DFT results

| compound | space group | system | theory | remark | result |
|---|---|---|---|---|---|
| amorphous InGaZnO4 (cooled at 3 K/ps) | - | O atom (bonded to 2 In and 1 Zn; 3.36 Å from the defect) at an O vacancy holding one H (charge +1; as H on metal; the missing O was bonded to 1 In, 1 Ga and 2 Zn; nearest metals Zn at 1.8 Å, In at 2.2 Å, Zn at 2.3 Å, Zn at 3.0 Å and Ga at 3.1 Å) | LAK on r2SCAN geometries | such values missed their lab check; a learned potential made the glass | ¹⁷O quadrupole coupling constant (C_Q) 3.99 MHz |
| cubic aluminium arsenide | - | interstitial H atom, chemical potentials referenced to the elemental phases | HSE06 | not checked against measurements | defect formation enthalpy with the Fermi energy at midgap 1.43 eV; stable charge state q at midgap EF -1 e; defect formation energy of the +1 charge state for EF at the valence band edge 0.42 eV; defect formation energy of the -1 charge state for EF at the valence band edge 2.48 eV |
| porous organosilicate glass (SiCOH) with two methyl groups to three Si (modelled as Si27C18O45H54) | - | reaction Si-CH3 + H2O → Si-OH + CH4 of one molecule with one Si-CH3 bond, at one 1.83 Å bond picked for a low transition state, with the attacked Si bonded to 3 O and 1 C, and the leaving C to 3 H and 1 Si at angles of 110°, 110° and 112° to the bond, at the transition state | r2SCAN+rVV10 | the glass is a bond-switching model | imaginary wavenumber ν̃‡ with the spectator glass atoms fixed 1142 cm⁻¹; distance between the attacked Si and the leaving C 2.17 Å; internuclear distance r between the attacked silicon and the oxygen of the attacking molecule 1.82 Å; O(molecule)–H(transferred) distance 1.25 Å; distance between the leaving C and the transferred H 1.35 Å |
| adsorbed TiI₃ on Si–Ti-terminated C54-TiSi₂(131) (lattice constants ordered a < b < c) | - | - | detailed balance with unit sticking on r2SCAN+rVV10//rev-vdW-DF2 | the same calculation in rev-vdW-DF2 missed its lab check on binding energies | log10 of the desorption rate constant in s⁻¹ at 200 °C -30.1; log10 of the desorption rate constant in s⁻¹ at 300 °C -21.7; log10 of the desorption rate constant in s⁻¹ at 400 °C -15.8 |
| β-Si3N4 | P63/m | P on Si's site, charge -2, spin 1/2, about C1 symmetry, nucleus: N with 3 Si at 1.72 to 1.75 Å, 3.04 Å from the atom with the most spin | r2SCAN on HSE06 geometries | this charge is never the stable one; in a test radical the isotropic part was over 25% off the all-electron value | a_iso(¹⁴N) 5.38 MHz; nitrogen-14 anisotropic hyperfine parameter (A∥ − a)/2 1.85 MHz |
| lutetium vacancy on the (111) surface of AuCu3-type Al₃Lu with mixed Al/Lu termination | - | ideal, unreconstructed surface | r²SCAN | not checked against measurements; its lowest form is Al vacancy plus Al on Lu's site; this ideal face wouldn't be stable in equilibrium | E_form^eff (T = 300 °C, vs. bulk crystal at exact stoichiometry) 1.26 eV |
| an isolated pair of neutral Ru and Hg atoms | - | lowest electronic state found, head-on collision, by centre-of-mass energy | scalar-relativistic CCSD(T) | not checked against measurements | closest-approach distance at 1 eV 2.252 Å; closest-approach distance at 3 eV 2.056 Å; closest-approach distance at 10 eV 1.799 Å; closest-approach distance at 30 eV 1.535 Å; closest-approach distance at 100 eV 1.239 Å |
| hydroxylated α-cristobalite SiO₂(101) (4.9 OH/nm², single silanols) | - | etch step (*CH2)SiF2(CH3) + HF(g) → *CH3 + SiF3(CH3)(g) (HF breaking the last Si-C back bond), computational cell spanning 1.63 nm² in the surface plane | r2SCAN+rVV10 | this method missed its lab check on barriers | ΔE‡ relative to the adsorbed reactants 1.81 eV; saddle-point energy relative to the separated-reactant asymptote 1.18 eV; reverse barrier from the adsorbed products 2.73 eV |
| triniobium octachloride | P3̄m1 | - | optB88-vdW//rev-vdW-DF2 | not checked against measurements; open d shells are described poorly without a U | harmonic formation enthalpy at 298 K relative to solid Nb and gaseous Cl₂ at 1 bar -1.550 eV per atom |
| breakdown of Ru(PF₂)₂(PF₃)₂ already adsorbed on ruthenium (0001) into Ru(PF₂)₂(PF₃)* and PF₃* | - | - | harmonic transition-state theory on RPBE//rev-vdW-DF2 | - | log10 of the forward rate coefficient in s⁻¹ at 200 °C 3.9; log10 of the forward rate coefficient in s⁻¹ at 300 °C 5.4; log10 of the forward rate coefficient in s⁻¹ at 400 °C 6.5 |
| gas-phase dissociative attachment (e + GeH₃(SiH₃) → SiH₃⁻ + GeH₃) | - | - | ωB97M-V//ωB97X-D3(BJ) | not checked against measurements | thermodynamic threshold energy at 0 K 1.66 eV |
| electron-impact ion-pair formation from gas-phase TiH₂ giving TiH⁺ and H⁻ | - | - | CCSD(T)//ωB97X-D3(BJ) | not checked against measurements | thermodynamic threshold energy at 0 K 8.63 eV |